First-principles data

[r2SCAN+rVV10] CuZr5Te4 (P-6m2): ρ = 7.43 g/cm^3, ΔE vs. competing phases = 143 meV atom⁻¹, crystal binding energy relative to isolated atoms = 5.16 eV per atom, electronic density of states at the Fermi level N(EF) = 0.25 per eV per atom